First-principles data

Crystal, Space group, Method, Remark, ΔE_mix vs. F-43m TiRuRhAl and F-43m TiRuIrAl [meV atom⁻¹]
orthorhombic Al3IrRh2Ru3Ti3, No. 44, LDA, doubtful: it includes the strain energy of another functional's geometry, 0.463